Calculated properties

In3ScN4 (Pc) by r²SCAN (remark: doubtful) => hole mass (harmonic mean over directions) 0.508 m_e
BeTe (beryllium telluride) (F$\bar{4}$3m) by GGA-PBE => hole mass (harmonic mean over directions) 0.284 m_e
GaFeCs$_{2}$S$_{4}$ (C2), +3% biaxial strain in the (001) plane, other dimensions held by WC (remark: doubtful) => hole mass (harmonic mean over directions) 2.829 m_e
LaCsSb$_{2}$O$_{7}$ (P4/mmm) by r²SCAN (remark: doubtful) => hole mass (harmonic mean over directions) 1.510 m_e
ZnSnO$_{2}$ (P4mm) by PBE+D3(BJ) (remark: doubtful) => hole mass (harmonic mean over directions) 1.098 m_e
Al$_{2}$GeSiO$_{7}$ (Cm) by GGA-PBE (remark: doubtful) => hole mass (harmonic mean over directions) 1.936 m_e
Sc$_{2}$LuLaO$_{6}$ (P$\bar{3}$m1) by r²SCAN => hole mass (harmonic mean over directions) 2.012 m_e
InGaBN$_{3}$ (Amm2) by rVV10 (remark: doubtful) => hole mass (harmonic mean over directions) 0.393 m_e
SnTiPbSrO$_{6}$ (Pmm2), -1.5% biaxial strain in the (001) plane by LDA => hole mass (harmonic mean over directions) 0.567 m_e, energy relative to the unstrained cell 5.948 meV/atom, mean in-plane stress, positive in tension -5.215 GPa
NaInTe2 (I4/mcm) by GGA-PBEsol => hole mass (harmonic mean over directions) 0.491 m_e
GeSi$_{5}$N$_{8}$ (Pm), +4.5% shear strain between [010] and [001] by LDA => hole mass (harmonic mean over directions) 1.022 m_e
Sr$_{2}$CP$_{2}$Cl$_{2}$ (C2/m), -3% biaxial strain in the (001) plane by GGA-PBE => hole mass (harmonic mean over directions) 0.895 m_e, energy relative to the unstrained cell 5.161 meV/atom, mean in-plane stress, positive in tension -0.982 GPa
LaYAl2O6 (I-42m), +3% biaxial strain in the (100) plane by GGA-PBE => hole mass (harmonic mean over directions) 0.969 m_e
MoHfO$_{5}$ (Pm), -1.5% biaxial strain in the (001) plane by GGA-PBE => hole mass (harmonic mean over directions) 1.988 m_e, energy relative to the unstrained cell 4.607 meV/atom, mean in-plane stress, positive in tension -3.525 GPa
SnGa$_{2}$Cd$_{3}$O$_{8}$ (Cm), +2% biaxial strain in the (100) plane, other dimensions held by PBE+D3(BJ) (remark: doubtful: the gap is so narrow that the bands may be inverted) => hole mass (harmonic mean over directions) 4.250 m_e
Ag$_{4}$ClI$_{3}$ (P3m1) by r²SCAN => hole mass (harmonic mean over directions) 0.735 m_e
GaB3N2P2 (P3m1) by r2SCAN+rVV10 => hole mass (harmonic mean over directions) 1.377 m_e
MoWO$_{4}$ (Cm), at 2 GPa by r2SCAN+rVV10 => hole mass (harmonic mean over directions) 0.457 m_e
Sc$_{2}$BaSi$_{2}$ (P4mm) by GGA-PBE => hole mass (harmonic mean over directions) 1.013 m_e
MoWO$_{6}$ (P4/n), +1% biaxial strain in the (001) plane by TPSS (remark: doubtful: the gap is so narrow that the bands may be inverted) => hole mass (harmonic mean over directions) 1.575 m_e
In8S6SeTe (Cm) by GGA-PBE => hole mass (harmonic mean over directions) 0.853 m_e
VScAs$_{2}$Cl$_{2}$ (Pm) by r2SCAN+rVV10 (remark: doubtful) => hole mass (harmonic mean over directions) 1.306 m_e
ZrAl$_{2}$PbO$_{6}$ (I$\bar{4}$2m) by rSCAN => hole mass (harmonic mean over directions) 0.764 m_e
WMo2S4Se2 (P3m1), +2.25% uniaxial strain along [1-100] by GFN1-xTB (tight binding) (remark: doubtful: it relaxed to a cell whose proportions differ from the given one's by over 8%) => hole mass (harmonic mean over directions) 0.685 m_e, energy relative to the unstrained cell 4.083 meV/atom, uniaxial stress, positive in tension 3.172 GPa
Mg4TeSe3 (R3m) by revTPSS => hole mass (harmonic mean over directions) 0.517 m_e
Ge6SeTe5 (Cm), -2% biaxial strain in the (001) plane by r²SCAN => hole mass (harmonic mean over directions) 0.186 m_e, energy relative to the unstrained cell 3.907 meV/atom, mean in-plane stress, positive in tension -1.085 GPa
1T-hafnium disulphide, -1.5% biaxial strain in the (0001) plane by GGA-PBE => hole mass (harmonic mean over directions) 0.597 m_e
BiNi$_{2}$Y$_{2}$Sb (R3m) by GGA-PBEsol (remark: doubtful: the gap is so narrow that the bands may be inverted) => hole mass (harmonic mean over directions) 0.228 m_e
SiO$_{2}$ (silicon dioxide) (Cc), -4.5% uniaxial strain along [100], other dimensions held by GGA-PBEsol (remark: doubtful) => hole mass (harmonic mean over directions) 2.323 m_e
WMoS2Se2 (P3m1), -0.5% biaxial strain in the (0001) plane by GLLB-SC => hole mass (harmonic mean over directions) 0.802 m_e
Ge$_{7}$S$_{3}$Se$_{4}$ (R3m), R3m order with 29% unlike pairs by GGA-PBEsol (remark: doubtful: the gap is so narrow that the bands may be inverted) => hole mass (harmonic mean over directions) 0.162 m_e
Ti$_{3}$CaBa$_{2}$O$_{9}$ (P$\bar{3}$m1) by r²SCAN (remark: doubtful) => hole mass (harmonic mean over directions) 1.184 m_e